Simulation summary

Compound  Symmetry  Functional  Remark  Mixing energy relative to MgInCl₃ and MgInBr₃ in the Pm3̄m structure [meV atom⁻¹]
tetragonal ordered MgInBr₂.₅Cl₀.₅  I4/mmm  GGA-PBEsol  doubtful: the cell and its end members may not have kept one structure  0.160
tetragonal MgInBr₂Cl  P4/mmm  SevenNet-0 (machine-learned potential)  doubtful: the cell and its end members may not have kept one structure  -5.574